{"compound": "the reaction CN* → C* + N* on Si-terminated HfSi(210) (axes b < c < a)", "method": "harmonic transition-state theory on RPBE//rev-vdW-DF2", "remark": "the surface itself rearranges", "log10 of the rate constant of the forward reaction in s⁻¹ at 200 °C": 3.2, "log10 of the rate constant of the forward reaction in s⁻¹ at 300 °C": 4.9, "log10 of the rate constant of the forward reaction in s⁻¹ at 400 °C": 6.2, "log10 of the reverse rate constant in s⁻¹ at 300 °C, per site at unit coverages": 4.4}
{"compound": "breaking of the Si–F bond in Si(OH)3-F by aqueous OH⁻", "system": "associative attack at 1 molar etchant, with 2 more water molecules included explicitly", "method": "LC-ωPBE-D3(BJ)/SMD//B3LYP-D4", "remark": "this method missed its lab check; the change with temperature is unreliable", "log10 of the pseudo-first-order Eyring rate constant per bond in s⁻¹ at 80 °C and 1 mol/L etchant": 4.9}
{"compound": "amorphous gallium-zinc oxide (1:2 Ga:Zn)", "system": "O atom (bonded to 1 Ga and 3 Zn; 2.77 Å from the defect) at an O vacancy holding one H (charge -1; as H on metal; the missing O was bonded to 1 Ga and 2 Zn; nearest metals Zn at 1.5 Å, Ga at 1.6 Å, Zn at 1.9 Å, Ga at 3.2 Å and Zn at 3.2 Å)", "method": "r²SCAN", "remark": "not checked against measurements; a learned potential made the glass; metals trap two of the electrons, and in HSE06 such forms are almost never as stable as charge +1; without the cell's charged background, about 0.2 eV higher per unit of positive charge; with the core hole its sign may differ", "initial-state ΔBE(O 1s) vs. the O mean in the defect-free film [eV]": 0.02, "O 1s binding energy shift without final-state effects, relative to the same atom in the absence of the defect [eV]": -0.07}
{"compound": "reaction Ru(Me-amd)2(CO)2* → Ru(Me-amd)2(CO)* + CO* on Ru(10-15) precovered with 5.9 CO per nm²", "system": "1.69 nm² cell, Me-amd: N,N'-dimethylacetamidinate", "method": "harmonic transition-state theory on RPBE//rev-vdW-DF2", "remark": "the saddle has no imaginary mode on a rigid slab; any barrier to entering the layer is left out; may be too fast, as any rise to the separated fragments isn't counted", "log10(s_r) at 300 °C, with s_r the reactive sticking coefficient without blocking by the layer": -22.8}